Within r2SCAN, the strontium titanium oxide Sr2Ti6O13 (C2/m, monoclinic) is found to have a theoretical density of 4.33 g/cm3, an E_compound − E_competing phases of 8 meV per atom and an E_coh per atom of 6.62 eV atom⁻¹.
the magnesium arsenide MgAs2 (I4122, tetragonal) was studied in r2SCAN, where its theoretical density equals 3.98 g/cm3, its E_compound − E_competing phases equals 46 meV per atom and its E_coh per atom equals 2.91 eV atom⁻¹.
Within r2SCAN+rVV10, the barium indium arsenide BaInAs (Pnma, orthorhombic) is found to have a theoretical density of 5.72 g/cm3, an E_compound − E_competing phases of -19 meV per atom, an E_coh per atom of 3.65 eV atom⁻¹ and a DOS at E_F of 0.08 per eV per atom.
Within r2SCAN, the barium strontium oxide Ba5SrO6 (C2/m, monoclinic) is found to have a theoretical density of 5.85 g/cm3, an E_compound − E_competing phases of 13 meV per atom and an E_coh per atom of 5.20 eV atom⁻¹.